DFT results

We ran r2SCAN+rVV10 on a (10-11) slab of MnGe (space group P6/mmm, No. 191) (10.8-Å-thick slab) and found that its net magnetic moment μ is 1.5 Bohr magnetons per atom.

When Pt4Ni4Ga (space group I4/mmm, No. 139) is calculated with DFT-HSE06, the net magnetic moment μ is 0.5 Bohr magnetons per atom.

We ran HSEsol on BaCoO3 (space group Cmcm, No. 63) and found that its net magnetic moment μ is 0.6 Bohr magnetons per atom.

When Ti3InAl4N8 (space group P3m1, No. 156) is calculated with DFT-PBEsol, the net magnetic moment μ is 0.2 Bohr magnetons per atom.